Simulation summary

compound  symmetry  case  theory  remark  result
Pt3Fe2Ni2  No. 44  at 15 GPa  PBEsol+DMFT  -  largest paramagnetic-state d-shell local moment at long times 2.124 μB; highest instantaneous on-site magnetic moment of the d electrons 2.547 μB
C4H12Br4CuN2  No. 15  at 6 GPa  PBEsol+DMFT  -  largest paramagnetic-state d-shell local moment at long times 0.085 μB; highest instantaneous on-site magnetic moment of the d electrons 0.355 μB; quasiparticle mass renormalisation 1.033
Ti2SnMoS8  No. 25  -  PBEsol+DMFT  -  largest paramagnetic-state d-shell local moment at long times 0.245 μB; highest instantaneous on-site magnetic moment of the d electrons 1.775 μB; quasiparticle mass renormalisation 1.171
NbMn8Fe3  P3m1  -  PBEsol+DMFT  -  largest paramagnetic-state d-shell local moment at long times 1.141 μB; highest instantaneous on-site magnetic moment of the d electrons 2.152 μB; quasiparticle mass renormalisation 1.831
MnCo2Pt8  No. 12  (100) biaxial strain, ε = -1%  PBEsol+DMFT  -  largest paramagnetic-state d-shell local moment at long times 3.780 μB; highest instantaneous on-site magnetic moment of the d electrons 3.910 μB
CuSnZn2O4  No. 44  at 2 GPa  PBEsol+DMFT  -  largest paramagnetic-state d-shell local moment at long times 0.847 μB; highest instantaneous on-site magnetic moment of the d electrons 0.944 μB
SrCo2GeP  No. 8  -  PBEsol+DMFT  -  largest paramagnetic-state d-shell local moment at long times 0.273 μB; highest instantaneous on-site magnetic moment of the d electrons 1.393 μB; quasiparticle mass renormalisation 1.419
ordered NiIrGe0.5Si0.5  No. 123  -  PBEsol+DMFT  -  largest paramagnetic-state d-shell local moment at long times 0.064 μB; highest instantaneous on-site magnetic moment of the d electrons 0.981 μB; quasiparticle mass renormalisation 1.118
RuPt6Ag3  No. 156  -  PBEsol+DMFT  -  largest paramagnetic-state d-shell local moment at long times 0.316 μB; highest instantaneous on-site magnetic moment of the d electrons 1.645 μB; quasiparticle mass renormalisation 1.064
TiZrCN  No. 160  -2.4% uniaxial deformation along [1-100]  PBEsol+DMFT  -  largest paramagnetic-state d-shell local moment at long times 0.070 μB; highest instantaneous on-site magnetic moment of the d electrons 1.470 μB; quasiparticle mass renormalisation 1.075
NbPt2Se4Te2  Cm  -  PBEsol+DMFT  -  largest paramagnetic-state d-shell local moment at long times 0.236 μB; highest instantaneous on-site magnetic moment of the d electrons 1.722 μB; quasiparticle mass renormalisation 1.098
Mn3IrRhSe8  No. 8  at 4 GPa  PBEsol+DMFT  not the ground state  largest paramagnetic-state d-shell local moment at long times 3.578 μB; highest instantaneous on-site magnetic moment of the d electrons 3.741 μB